Simulation summary

NiCo5 (Cmmm), under uniaxial strain of -0.8% in the [100] direction / DFT-r2SCAN / cell volume per atom: 10.8 Å3/atom
AlInAs2 (P3m1) / DFT-r2SCAN / lowest optical-branch frequency at the BZ center (negative for an imaginary mode): 57.88 cm⁻¹
MoTiCN (P4/mmm) / DFT (LDA) / formation energy per atom: -0.89 eV/atom
MgCd2F6 (P-31m) / DFT-r2SCAN / direction-averaged hole mass mh (harmonic mean): 1.872 m_0
Ni5ZnAl2 (Cmmm) / DFT-PBEsol / formation energy per atom: -0.49 eV/atom
vacancy-ordered double perovskite rubidium hexachloroplatinate(IV), biaxially strained by +0.5% in the (001) plane / GW (G₀W₀@HSE06) / calculated bandgap: 4.81 eV
AlIrNiGa (F-43m) / PET-OMat-S (machine-learned potential) / lowest optical-branch frequency at the BZ center (negative for an imaginary mode): 128.2 cm⁻¹
PbHgSe2 (I-42d) / vdW-DF3-opt2 / direction-averaged hole mass mh (harmonic mean): 0.942 m_0
CdLiKS2 (C2/m) / LMBJ / average electron effective mass: 0.44 m_0
LaYAsSb (R3m) / MACE-MPA-0 (machine-learned potential) / isotropic shear modulus μ (Hill approximation): 37.30 GPa / Young's modulus (Voigt–Reuss–Hill average): 92.69 GPa / single-crystal elastic constant C11: 104.7 GPa / single-crystal elastic constant C12: 31.83 GPa / single-crystal elastic constant C13: 41.91 GPa / single-crystal elastic constant C33: 99.33 GPa
TaHfSiGe (P2_1/m) / optB88-vdW / density of states within about 0.2 eV of the Fermi energy: 0.447 states/eV per atom
Ga3Co2Fe (P4/mmm), biaxially strained by +3% in the (001) plane / SevenNet-0 (machine-learned potential) / strain energy: 10.58 meV per atom / average in-plane normal stress (+ tensile, − compressive): 4.647 GPa
Li6PO5I (F-43m), (001) plane strained biaxially by +3%, remaining dimensions unchanged / DD-PBE0 / calculated smallest valence-to-conduction band gap at the same k-point: 7.979 eV
Co3Si2 (P4/mmm), lattice parameters set to Co3Al2 values / DFT-r2SCAN / ⟨dNN⟩: 2.409 angstrom / mean bond length between the Si site and its 8 nearest neighbours: 2.425 angstrom
PbGeAs2 (P-4m2) / vdW-DF (remark: doubtful: it relaxed to a cell whose proportions differ from the given one's by over 8%; without LO-TO splitting) / highest Γ-point phonon frequency: 188 cm⁻¹
Al3InP3Sb (Pmm2), under uniaxial strain of -1% in the [001] direction / DFT-r2SCAN / d_max from Al to its first coordination shell: 2.609 angstrom / mean lateral strain ε_lat: 0.336 %
Al4CuCoW2 (R-3m) / DFT-r2SCAN / density of states within about 0.2 eV of the Fermi energy: 0.610 states/eV per atom
YGe2 (I4_1/amd), biaxially strained by +2% in the (001) plane / BLYP / density of states within about 0.2 eV of the Fermi energy: 0.344 states/eV per atom
cubic perovskite potassium magnesium trichloride / DFT-r2SCAN / isotropic shear modulus μ (Hill approximation): 21.33 GPa / Young's modulus (Voigt–Reuss–Hill average): 53.41 GPa / single-crystal elastic constant C11: 66.71 GPa / single-crystal elastic constant C12: 20.45 GPa / single-crystal elastic constant C44: 20.21 GPa
NiCaSi2 (R-3m) / HISS / Debye temperature from elastic constants: 490.0 K
C14H14N4O6 (P-1) / PET-MAD-S 1.6+D3(BJ) (machine-learned potential) (remark: without LO-TO splitting) / highest Γ-point phonon frequency: 3462 cm⁻¹
Al2GeS (I-42d), external pressure of 6 GPa / B1WC / calculated smallest valence-to-conduction band gap at the same k-point: 2.184 eV / median optical excitation energy: 4.911 eV
GaRuMn2 (P4/mmm) / DFT-PBEsol / cell volume per atom: 12.9 Å3/atom
Be4CdSnS6 (P2/m) / DFT-PBEsol / density of states within about 0.4 eV of the Fermi energy: 0.053 states/eV per atom / isotropic shear modulus μ (Hill approximation): 44.49 GPa / Young's modulus (Voigt–Reuss–Hill average): 114.4 GPa / Voigt-Reuss-Hill Poisson ratio ν_VRH: 0.286 / longitudinal sound speed in the polycrystalline material: 5.909 km s⁻¹ / vt (polycrystal): 3.236 km s⁻¹